Simulation summary

## freestanding 1T-HfSe2 monolayer with one F adatom
HSE06 results
remark: a carrier spreads over the cell; such sites, shapes and spins missed their lab check
net spin polarization N_↑ − N_↓ in the 0 charge state: 1 Bohr magnetons
minimum F–Hf distance for defect charge 0: 1.92 Å
height of the F atom above the outermost atomic plane (q = 0): 1.15 Å
net atomic charge of F from Bader analysis, charge state 0: -0.72 e

## undercoordinated Si site (one dangling bond, three bonds to Si) near the interface of a nitrided SiO2 film with its Si(001) substrate, 1.4 angstroms inside the silicon from interface 1
HSE06 results
remark: one site in one model
total spin magnetisation in charge state -1: 0.00 Bohr magnetons
Si–Si bond length, the shortest bond of the Si atom, in charge state -1: 2.367 Å
intrinsic atomic orbital (IAO) partial charge of Si in charge state -1: -0.30 e

## O vacancy with added Cl near the amorphous HfO2/amorphous In2O3 interface, distance from interface 1 into the amorphous HfO2: 0.0 Å
HSE06 results
remark: one site in one model
total spin magnetisation in charge state +1: 0.00 Bohr magnetons
closest-neighbor bond length of the Cl atom, to In, charge state +1: 2.501 Å
intrinsic atomic orbital (IAO) partial charge of Cl in charge state +1: -0.11 e

## near-interface Si vacancy in a pseudomorphic Si0.5Ge0.5/Si(001) heterostructure, distance into Si0.5Ge0.5 from interface 1: 3.5 Å, first coordination shell of 2 Ge and 2 Si
HSE06 results
remark: one site in one model
total spin magnetisation in charge state 0: 0.00 Bohr magnetons
shortest Si–Ge separation across the vacancy, charge state 0: 2.87 Å

## Au/2H-MoS2 (adatom on a free-standing monolayer, εxx = εyy = +4%)
HSE06 results
remark: such sites, shapes and spins missed their lab check
net spin polarization N_↑ − N_↓ in the +1 charge state: 0.0 Bohr magnetons
minimum Au–S distance for defect charge +1: 2.25 Å
height of the Au atom above the outermost atomic plane (q = +1): 2.18 Å
net atomic charge of Au from Bader analysis, charge state +1: 0.34 e
net spin polarization N_↑ − N_↓ in the 0 charge state: 1 Bohr magnetons
minimum Au–S distance for defect charge 0: 2.37 Å

## a C dangling bond (backed by three C, a C on a Si site of the top layer) with N in place of the C near the interface of SiO2 on the polar faces of 4H-SiC (model 4), 1.1 Å into the 4H-SiC from interface 1, the Si face, (0001), of 4H-SiC against SiO2
HSE06 results
remark: one site in one model
total spin magnetisation in charge state -2: 0.00 Bohr magnetons
closest-neighbor bond length of the N atom, to C, charge state -2: 1.533 Å
intrinsic atomic orbital (IAO) partial charge of N in charge state -2: -0.61 e

## Se-site B in free-standing 2H-WSe2 single layer
HSE06 results
remark: such sites, shapes and spins missed their lab check
net spin polarization N_↑ − N_↓ in the +1 charge state: 0.0 Bohr magnetons
minimum B–W distance for defect charge +1: 2.05 Å
net atomic charge of B from Bader analysis, charge state +1: -0.48 e
net spin polarization N_↑ − N_↓ in the 0 charge state: 1 Bohr magnetons
minimum B–W distance for defect charge 0: 2.08 Å
net atomic charge of B from Bader analysis, charge state 0: -0.46 e

## O vacancy near the amorphous HfO2/amorphous InGaZnO4 interface, site with 1 Ga, 1 In and 1 Zn neighbors in amorphous InGaZnO4, 2.7 Å away from interface 1
HSE06 results
remark: one site in one model
total spin magnetisation in charge state +2: 0.00 Bohr magnetons
shortest Zn–In separation across the vacancy, charge state +2: 3.25 Å

## V_O + NH complex near the a-Al2O3/a-InGa3Zn2O8 interface, distance from interface 1 into the amorphous Al2O3: 0.7 Å
HSE06 results
remark: one site in one model
total spin magnetisation in charge state +1: 1 Bohr magnetons
largest local magnetic moment by Hirshfeld analysis, on N, charge state +1: 0.74 Bohr magnetons

## single S atom adsorbed on a suspended 2H-WS2 monolayer
HSE06 results
remark: such sites, shapes and spins missed their lab check
net spin polarization N_↑ − N_↓ in the 0 charge state: 0.0 Bohr magnetons
net spin polarization N_↑ − N_↓ in the -1 charge state: 1 Bohr magnetons

## V_O–H complex near the a-SiO2/a-InGaZnO4 interface, model 2, distance from interface 2 into the amorphous SiO2: 1.8 Å
HSE06 results
remark: one site in one model; the passivant doesn't stay bonded at the defect; its depth differs with its charge
total spin magnetisation in charge state +3: 0.00 Bohr magnetons
closest-neighbor bond length of the H atom, to O, charge state +3: 0.978 Å
intrinsic atomic orbital (IAO) partial charge of H in charge state +3: 0.40 e

## an O vacancy with added S near the interface of amorphous Al2O3 on amorphous InGaZn4O7, 0.1 Å into the amorphous Al2O3 from interface 1
HSE06 results
remark: one site in one model; the defect moves or rebonds away from this site; its depth differs with its charge
total spin magnetisation in charge state +2: 0.00 Bohr magnetons
closest-neighbor bond length of the S atom, to O, charge state +2: 1.649 Å
intrinsic atomic orbital (IAO) partial charge of S in charge state +2: -0.05 e

## Ga dangling bond (backed by three N) with added F near the interface of Al2SiO5 on GaN(0001), 0.8 Å inside GaN from interface 1, Al2SiO5/GaN on the (0001) Ga face
HSE06 results
remark: one site in one model; the passivant also bonds to other atoms
total spin magnetisation in charge state 0: 0.00 Bohr magnetons
closest-neighbor bond length of the F atom, to Ga, charge state 0: 1.839 Å
intrinsic atomic orbital (IAO) partial charge of F in charge state 0: -0.49 e

## V_O + NH complex near the a-HfO2/a-InGaZn4O7 interface, distance from interface 1 into the amorphous InGaZn4O7: 0.6 Å
HSE06 results
remark: one site in one model
total spin magnetisation in charge state 0: 0.00 Bohr magnetons

## extra hydrogen atom in an interstitial position near the Al2O3/SiC(0001) boundary (4H polytype), 1.2 Å into the amorphous Al2O3 from interface 1, the Si face, (0001), of 4H-SiC against Al2O3, bonded to 1 O at charge +1, bonded to 2 Al at charge -1
HSE06 results
remark: one site in one model; its depth differs with its charge
total spin magnetisation in charge state -1: 0.00 Bohr magnetons
closest-neighbor bond length of the H atom, to Al, charge state -1: 1.758 Å
intrinsic atomic orbital (IAO) partial charge of H in charge state -1: -0.24 e

## vacant O site with fluorine introduced, located close to where amorphous Al2O3 meets the (001) face of bixbyite In2O3, 4.7 Å from interface 1, on the bixbyite In2O3 side
HSE06 results
remark: one site in one model
total spin magnetisation in charge state +1: 0.00 Bohr magnetons
closest-neighbor bond length of the F atom, to In, charge state +1: 2.254 Å
intrinsic atomic orbital (IAO) partial charge of F in charge state +1: -0.50 e

## substitutional O at an inner S site in a freestanding TiS3 monolayer
HSE06 results
remark: such sites, shapes and spins missed their lab check
net spin polarization N_↑ − N_↓ in the 0 charge state: 0.0 Bohr magnetons
minimum O–Ti distance for defect charge 0: 1.87 Å
net atomic charge of O from Bader analysis, charge state 0: -1.17 e

## near-interface Ge vacancy in a pseudomorphic Si0.75Ge0.25/Si(001) heterostructure, distance into Si0.75Ge0.25 from interface 1: 4.9 Å, first coordination shell of 1 Ge and 3 Si
HSE06 results
remark: one site in one model
total spin magnetisation in charge state -1: 1 Bohr magnetons
d_min(Si–Si) across the vacancy, q = -1: 2.81 Å
largest local magnetic moment by Hirshfeld analysis, on Si, charge state -1: 0.28 Bohr magnetons

## Cl-for-O substitution in a freestanding monolayer of BiOCl
HSE06 results
remark: the same atoms are lower as another defect; such sites, shapes and spins missed their lab check
net spin polarization N_↑ − N_↓ in the +1 charge state: 0.0 Bohr magnetons
net spin polarization N_↑ − N_↓ in the 0 charge state: 1 Bohr magnetons
net spin polarization N_↑ − N_↓ in the -1 charge state: 0.0 Bohr magnetons

## O vacancy with added N near the amorphous Al2O3/amorphous InGaZnO4 interface, distance from interface 2 into the amorphous InGaZnO4: 0.7 Å
HSE06 results
remark: one site in one model
total spin magnetisation in charge state -1: 0.00 Bohr magnetons
closest-neighbor bond length of the N atom, to Al, charge state -1: 1.785 Å
intrinsic atomic orbital (IAO) partial charge of N in charge state -1: -1.05 e

## near-interface V_N, SiO2 on the polar faces of GaN, depth 5.9 Å in GaN, interface 2 = N-polar (000-1) GaN meeting SiO2, 4 Ga nearest neighbours
HSE06 results
remark: one site in one model
total spin magnetisation in charge state +3: 0.00 Bohr magnetons
d_min(Ga–Ga) across the vacancy, q = +3: 3.84 Å

## Ge dangling bond backed by two Si and one Ge near the interface of SiO2 on relaxed Si0.5Ge0.5(001), depth in Si0.5Ge0.5 = 0.5 Å, relative to interface 2
HSE06 results
remark: one site in one model
total spin magnetisation in charge state 0: 1 Bohr magnetons
closest-neighbor bond length of the Ge atom, to Si, charge state 0: 2.361 Å
intrinsic atomic orbital (IAO) partial charge of Ge in charge state 0: -0.08 e
largest local magnetic moment by Hirshfeld analysis, on Ge, charge state 0: 0.59 Bohr magnetons

## one O2 molecule on free-standing monolayer h-BN with a four-atom hole (one N and its three neighbours) whose 6 rim atoms are replaced by O, in its physisorption well
RPBE-D3(0) on r²SCAN+rVV10 geometries results
total magnetic moment μ_tot (spin contribution): 2 Bohr magnetons

## one H atom on free-standing monolayer 1H-WS2 with one S vacancy in the upper face, where it lands from below
rev-vdW-DF2 on r²SCAN+rVV10 geometries results
total magnetic moment μ_tot (spin contribution): 1 Bohr magnetons